Simulation summary

| Crystal | Symmetry | Method | Volume per atom [Å³/atom] |
|---|---|---|---|
| rhombohedral CsBa4Au3Sb2 | R3m | r2SCAN+rVV10 | 34.9 |